LAK gives BeHg$_{2}$Cd$_{2}$S$_{5}$ (beryllium mercury cadmium sulfide) (space group Imm2) (remark: doubtful: it includes the strain energy of another functional's geometry) a formation energy per atom of -0.56 eV/atom. PET-MAD-S 1.6 (machine-learned potential) predicts that CaMgRh$_{2}$N$_{2}$ (calcium magnesium rhodium nitride) (space group Fmmm) has a K$_{0}$ of 142 GPa. HSE06 hybrid DFT predicts that Hg$_{2}$Zn$_{4}$S$_{3}$Se$_{3}$ (space group P3m1) (under uniaxial strain of -2% in the [0001] direction) has an average Poisson strain of 0.572 %. HSE12+SOC gives Ti6HfNb2In3 (space group Cmmm) (-2.4% biaxial strain in the (001) plane) a calculated energy gap of 0.00 eV. DFT-LDA predicts that TlInPBi (space group Cc) has an average volume per atom of 31.1 Å³/atom. r2SCAN meta-GGA gives PtPdAg4 (space group Pmmm) a formation energy per atom of -0.05 eV/atom. r2SCAN meta-GGA predicts that the Nb-Pt-Ag compound Nb$_{6}$PtAg (space group Pm-3) has a calculated energy gap of 0.00 eV. AM05 gives ZrNiCuSi2 (space group I-4m2) a formation energy per atom of -0.77 eV/atom.